Computed values

| Formula | Case | Functional | Remark | Adsorption energy of the intact molecule, negative when bound [eV] |
|---|---|---|---|---|
| a-Si$_3$N$_4$ surface bearing 4.3 NH$_2$ groups and 4.3 NH groups per nm² | SiH3(NSi2H6) adsorbed, 1.16 nm² cell | optB88-vdW//r2SCAN+rVV10 | not checked against measurements; one patch of a glass that a learned potential made; the slab has a lower form | -0.81 |
| bare (0001) face of ruthenium | (cyclopentadienyl)tris(dimethylamido)hafnium adsorbed on a full inhibitor layer of 1,2,4-triazole (bound by triazole → C2H3N3*; 3.8 per nm²), less one molecule per cell,, 1.57 nm² cell | optB88-vdW//r2SCAN+rVV10 | not checked against measurements | -1.30 |